formula, system, functional, remark, d_min(Si–H) [Å], maximum Si–H bond length [Å], Δz above the uppermost heavy atom of the adsorbate-free surface [Å]
"Si(100)-(2×1), with one H on each dimer atom", "Si atom (bonded to 3 H) of intact adsorbed SiH2, coverage 0.85 per nm²", r²SCAN+rVV10, "at best metastable, as a reacted form is lower", 1.52, 1.63, 2.1